Compound  Space group  System  Method  Remark  Result
Cs4CrSe4  I-42m  -  PBEsol+DMFT  -  maximum long-time d-shell magnetic moment in the paramagnetic phase 2.249 μ_B; largest instantaneous d-electron local moment 2.678 μ_B
FeRuZn6  Cmcm  -  PBEsol+DMFT  not the ground state  maximum long-time d-shell magnetic moment in the paramagnetic phase 1.776 μ_B; largest instantaneous d-electron local moment 2.110 μ_B
TiPdAu2 (100)  Pmmn  7.0 Å film  PBEsol+DMFT  -  maximum long-time d-shell magnetic moment in the paramagnetic phase 0.466 μ_B; largest instantaneous d-electron local moment 1.693 μ_B; m*/m_band 1.322
HfNb2Ga2  P4/mbm  -  PBEsol+DMFT  -  maximum long-time d-shell magnetic moment in the paramagnetic phase 0.123 μ_B; largest instantaneous d-electron local moment 1.749 μ_B; m*/m_band 1.090
CdNiC2O6  R-3  -  PBEsol+DMFT  -  maximum long-time d-shell magnetic moment in the paramagnetic phase 1.871 μ_B; largest instantaneous d-electron local moment 1.905 μ_B
Cs2NaVI6  P-3m1  -  PBEsol+DMFT  -  maximum long-time d-shell magnetic moment in the paramagnetic phase 2.181 μ_B; largest instantaneous d-electron local moment 2.434 μ_B
HfTiCu  -  film, in (110) orientation,, about 11 Å thick  PBEsol+DMFT  -  maximum long-time d-shell magnetic moment in the paramagnetic phase 0.527 μ_B; largest instantaneous d-electron local moment 1.750 μ_B; m*/m_band 1.190
TaWSSe3  Cm  V substituting for Ta (next to 1 S and 5 Se), 1 in 4  PBEsol+DMFT  -  maximum long-time d-shell magnetic moment in the paramagnetic phase 1.198 μ_B; largest instantaneous d-electron local moment 2.104 μ_B